{"compound": "clean Si(001)-2×1", "system": "reaction SiH2Cl2(g) → SiHCl2* + H* (dissociative adsorption) at neighbouring atoms of two dimers in one row (bare Ge and bare Ge), 2.36 nm² cell", "method": "r²SCAN+rVV10", "remark": "a state with two lone dangling bonds may have a lower, spin-polarized form", "zero-point correction to the reaction energy (from the separated reactants to the product) [eV]": 0.01}